First-principles data

| Compound | Space group | Method | Result |
|---|---|---|---|
| RuVNb | Cm, no. 8 | PBEsol | density 9.273 g/cm³; mean distance to the nearest neighbour 2.641 Å; mean distance from V to its 8 nearest neighbours 2.651 Å; mean distance from Nb to its 8 nearest neighbours 2.690 Å |
| BaLi$_4$P$_2$ | R-3m, no. 166 | r2SCAN | density 2.817 g/cm³; mean distance to the nearest neighbour 2.648 Å; lattice constant a 4.346 Å; lattice constant c 24.54 Å; mean distance from the P site to its 7 nearest neighbours 2.625 Å |
| ordered ScAgAl$_{0.75}$In$_{0.25}$ | Imm2, no. 44 | r2SCAN | density 5.783 g/cm³; mean distance to the nearest neighbour 2.747 Å; lattice constant a 4.563 Å; lattice constant b 12.84 Å; lattice constant c 7.912 Å; mean distance from In to its 3 nearest neighbours 2.701 Å |
| AgCuSr$_2$ | P4/mmm, no. 123 | r2SCAN | density 5.144 g/cm³; mean distance to the nearest neighbour 3.291 Å; lattice constant a 3.818 Å; lattice constant c 7.676 Å; mean distance from the Cu site to its 8 nearest neighbours 3.270 Å |
| GaZn$_2$MgCa | I-4m2, no. 119 | r2SCAN | density 4.349 g/cm³; mean distance to the nearest neighbour 2.685 Å; lattice constant a 4.236 Å; lattice constant c 11.27 Å; mean distance from the Ga site to its 4 nearest neighbours 2.652 Å |
| InTl$_2$Au$_3$O$_6$ | C2/m, no. 12 | r2SCAN | density 10.62 g/cm³; mean distance to the nearest neighbour 2.086 Å; lattice constant a 5.927 Å; lattice constant b 10.27 Å; lattice constant c 6.531 Å; β of the conventional cell 107.7 ° |
| Li2LaBiTe4 | P2/m | HSE06 | density 5.943 g/cm³; mean distance to the nearest neighbour 3.073 Å; lattice constant a 7.521 Å; lattice constant b 4.464 Å; lattice constant c 7.717 Å; β of the conventional cell 109.8 ° |
| LuZrZnCd | I4/mmm | r2SCAN | density 8.697 g/cm³; mean distance to the nearest neighbour 3.000 Å; lattice constant a 4.849 Å; lattice constant c 14.42 Å; mean distance from the Lu site to its 14 nearest neighbours 3.239 Å |